compound & symmetry & system & method & remark & specific surface energy [J/m²] \\
\hline
MnPd$_{4}$Au$_{3}$(112) surface & I4/mmm, no. 139 & - & DFT (r2SCAN) & - & 1.4 \\
KYSiS4 & P21 & (001) surface & DFT (r2SCAN) & - & 0.2 \\
Sc$_{3}$Sb$_{2}$S(10$\bar{1}$3) surface & P$\bar{3}$m1, no. 164 & - & r²SCAN+rVV10 & - & 0.8 \\
Sc$_{6}$MgNi$_{2}$(011) surface & Immm, no. 71 & without spin polarization & DFT (r2SCAN) & - & 1.4 \\
La$_{3}$Sc$_{5}$O$_{12}$(100) surface & Ia$\bar{3}$d, no. 230 & - & DFT (r2SCAN) & may be polar & 1.5 \\
C15 ZrCo$_{2}$(100) surface & - & - & DFT (r2SCAN) & - & 2.4 \\
LiTbS$_{2}$(10$\bar{1}$7) surface & R$\bar{3}$m, no. 166 & - & DFT (r2SCAN) & - & 0.5 \\
Ti$_{4}$CoSb$_{2}$(110) surface & I4/mcm, no. 140 & - & r²SCAN+rVV10 & - & 1.2 \\
Zr$_{5}$AlSn$_{2}$(001) surface & I4/mcm, no. 140 & - & DFT (r2SCAN) & - & 1.6 \\
YAg4Al2 & I4/mmm & (211) surface & DFT (r2SCAN) & - & 1.2 \\
Zr$_{2}$N(221) surface & P4$_{2}$/mnm, no. 136 & - & DFT (r2SCAN) & - & 2.2 \\
ordered AgBTe$_{0.5}$S$_{1.5}$(20$\bar{1}$) surface & C2, no. 5 & - & DFT (r2SCAN) & perhaps lowered by a distortion & 0.3 \\
ZnIn2SnP4 & I-42m & (103) surface & r²SCAN+rVV10 & - & 1.0 \\
Th$_{2}$Au$_{3}$Al$_{4}$Si$_{2}$(151) surface & Cmmm, no. 65 & - & DFT (r2SCAN) & - & 1.4 \\
Al2GeTe & I-42d & (110) surface & r²SCAN+rVV10 & - & 0.8 \\
Th$_{3}$Si$_{2}$S(010) surface & Immm, no. 71 & - & DFT (r2SCAN) & - & 0.9 \\